Simulation summary

According to HSE06 hybrid DFT, tetragonal Co$_{2}$IrNi [P4/mmm] has an energy of formation of -0.18 eV/atom.
According to HISS, the (001) surface of Ba2SnBi2 [Immm] (10.2 Å film) has a work function of 1.45 eV.
At the DFT (PBEsol) level, the (110) surface of Hf4ZrC5 [I4/m] (20.7 Å film) shows a surface energy of 2.95 J/m2.
According to PBEsol+D3(BJ), a 2D sheet of hexagonal SnTe$_{2}$Zn [P6$_{3}$mc] (N = 2 layers) (remark: doubtful) has an electron affinity of 5.54 eV.
At the HSE06+D3(BJ) level, a neutral Br interstitial in orthorhombic BrCl$_{3}$Ta [Immm] (30 atoms per supercell, pure elements as reference) (remark: doubtful: it includes the strain energy of another functional's geometry) shows a defect formation energy of 1.14 eV.
According to rVV10, Cl incorporated on the Se sublattice in orthorhombic MoS$_{6}$Se$_{2}$W$_{3}$ [Imm2] (on 1 of 4 sublattice sites) has a substitution energy of 0.68 eV.
At the SevenNet-0 (machine-learned potential) level, Cd2Zn2S3Se [R3m] shows a lowest optical phonon at the zone centre (negative if imaginary) of 36.15 cm⁻¹.
According to DFT (PBEsol), orthorhombic CrGa$_{5}$Ti$_{6}$ [Immm] (remark: without LO-TO splitting) has a top optical phonon of 303 cm-1.
According to r2SCAN meta-GGA, a neutral S vacancy (site 5 of 9) in rhombohedral S$_{9}$SeTa$_{2}$W$_{3}$ [R3m] (45 atoms per supercell, pure elements as reference) (remark: doubtful: it includes the strain energy of another functional's geometry) has a defect formation energy of 2.79 eV.
According to MACE-MPA-0 (machine-learned potential), hexagonal Ca$_{2}$RhZn$_{3}$ [P6$_{3}$/mmc] (remark: without LO-TO splitting) has a top optical phonon of 195 cm-1.
According to HSE06 hybrid DFT, N substituting for O in Ba2LaTaO6 [R-3] (1 in 18) has a substitution energy of 5.42 eV.
At the v2-sregTM level, a (110)-oriented surface of cubic AuBa$_{2}$ [Fd-3m] (11.6 Å thick film) shows a density of states within about 0.2 eV of the Fermi level of 0.833 states/eV per atom.
According to r2SCAN+SOC, Ca incorporated on the Ba sublattice (site 1 of 2) in trigonal Ba$_{3}$NaO$_{9}$Ru$_{2}$ [P-3m1] (on 1 of 6 sublattice sites) (remark: doubtful: it includes the strain energy of another functional's geometry) has a substitution energy of 0.68 eV.
According to r2SCAN+D3(BJ), Mg3Y3Rh2Zn [P-62m] has a density of states within about 0.2 eV of the Fermi level of 0.580 states/eV per atom.
According to r2SCAN+D3(BJ)-ATM, P incorporated on the O sublattice (site 2 of 3) in monoclinic GeO$_{8}$S$_{2}$ [C2/m] (on 1 of 24 sublattice sites) has a net spin moment of the cell of 1 μB and a largest spin moment on one atom of 0.327 μB.
According to r2SCAN meta-GGA, a (110)-oriented surface of orthorhombic As$_{2}$InK$_{2}$Li [Cmce] (9.9 Å thick film) has a surface energy of 0.50 J/m2.